Simulation summary

bcc molybdenum, DFT-r2SCAN optimised crystal structure | r2SCAN + spin-orbit coupling + Boltzmann transport with a constant mean free path (remark: not checked against measurements) | transverse orbital magnetoresistance Δρ/ρ (averaged over three axes, with field times mean free path at 100 T nm): 0.49 % | transverse orbital magnetoresistance Δρ/ρ (averaged over three axes, with field times mean free path at 1000 T nm): 25 % | longitudinal orbital magnetoresistance Δρ/ρ (averaged over three axes, with field times mean free path at 100 T nm): 0.045 % | longitudinal orbital magnetoresistance Δρ/ρ (averaged over three axes, with field times mean free path at 1000 T nm): 1.3 %
interstitial H in amorphous In-Zn oxide (In:Zn = 1:1) | HISS (remark: a learned potential made the glass; not checked against measurements; only 6 of 28 sites gave a value; in r2SCAN it would probably ionise first at some sites; a larger cell would probably lower r2SCAN's barrier at most sites) | standard deviation over sites of the lowest single-hop barrier (charge -1, from H on metal to a hydroxyl): 0.20 eV